Calculated properties

fluorine-passivated Si(100)-2×1 surface with one fluorine atom on each dimer atom, etch step (*Si)2(*SiF)SiF + HCl(g) → (*Si)2SiClF + *SiHF (HCl breaking the Si-Si dimer bond), in-plane cell area of 1.18 nm²
functional: r²SCAN+rVV10
Si-Cl distance at the transition state (a bond that the reaction forms): 3.10 Å
Si-H distance at the transition state (a bond that the reaction forms): 1.74 Å
Cl-H distance at the transition state (a bond that the reaction breaks): 1.79 Å
Si-Si distance at the transition state (a bond that the reaction breaks): 2.91 Å
lower bound on the transition state's imaginary frequency: 690 cm-1